Simulation summary

## HfZrVN₃ (space group P3m1, #156), shear strain of +2.25% between the [112̄0] and [0001] directions
DFT-PBEsol results
remark: doubtful
calculated band-gap energy: 0.00 eV